DFT results

Formula & Space group & Case & Theory & Remark & ΔE_sub [eV] \\
\hline
MgPtTe & F-43m & substitutional I on the Te site (I_Te), substituted fraction x = 1/8 & DFT-r2SCAN & - & 1.61 \\
W2N3 & Cm & substitutional Sn on the W site (Sn_W) (site 1 of 3), substituted fraction x = 1/12 & DFT-HSE06 & doubtful: it includes the strain energy of another functional's geometry & 8.18 \\
ordered In1.5Ga0.5O3 & R-3 & substitutional Ge on the Ga site (Ge_Ga) (site 2 of 2), substituted fraction x = 1/4 & DFT-HSE06 & doubtful: it includes the strain energy of another functional's geometry & 1.58 \\
ordered ZnIn1.5Al0.5O4 & R-3m & substitutional Pb on the In site (Pb_In), substituted fraction x = 1/6 & DFT (LDA) & doubtful: it includes the strain energy of another functional's geometry & 2.64 \\
In2S3 & R-3c & Bi substituting for S, 1 in 18 & r²SCAN+D3(BJ) & - & 3.08 \\
BaPdAg2Ga4 & R-3m & substitutional Li on the Pd site (Li_Pd), substituted fraction x = 1/4 & MACE-MPA-0 (machine-learned potential) & - & 0.52 \\
Pt2SnSi2 & P63/mmc & substitutional Ga on the Sn site (Ga_Sn), substituted fraction x = 1/8 & MACE-MPA-0 (machine-learned potential) & - & -0.21 \\
La2Ru2CGe2 & C2/m & substitutional B on the C site (B_C), substituted fraction x = 1/4 & PET-OMat-S (machine-learned potential) & - & -0.10 \\
YZrSb & I4/mmm & Bi substituting for Sb, 1 in 10 & BEEF-vdW & doubtful: it includes the strain energy of another functional's geometry & 0.83 \\
Ga2Te5 & I4/m & substitutional Ag on the Ga site (Ag_Ga), substituted fraction x = 1/8 & DFT-PBEsol & - & 1.71 \\
LaCuZnGa2 & I-4m2 & substitutional Ni on the Cu site (Ni_Cu), substituted fraction x = 1/5 & DFT-HSE06 & - & -0.02 \\
ordered W0.25Mo0.75STe & P-6m2 & substitutional Se on the S site (Se_S) (next to 3 Mo), substituted fraction x = 1/16 & rVV10 & - & 0.41 \\
YIrSi3 & I4mm & As substituting for Si (5-fold site), 1 in 15 & r²SCAN+D3(BJ)+SOC & doubtful: it includes the strain energy of another functional's geometry & 0.17 \\
AgCu19 & P-1 & substitutional Li on the Cu site (Li_Cu) (site 9 of 10), substituted fraction x = 1/38 & DFT-r2SCAN & - & -0.05 \\
ScTiCu4GaAl & P4/mmm & substitutional Ni on the Cu site (Ni_Cu), substituted fraction x = 1/16 & DFT-PBEsol & - & -0.56 \\
Pt4SSe5Te2 & P3m1 & I substituting for Te (site 1 of 2), 1 in 6 & PET-OMat-S (machine-learned potential) & doubtful: it includes the strain energy of another functional's geometry & 0.67 \\